Calculated properties

formula; symmetry; case; functional; strain normal to the (0001) plane [%]
trigonal ordered Sn0.2Si0.8C; P3m1, #156; biaxial ε∥ = -0.75%, (0001) plane; PBEsol; 0.198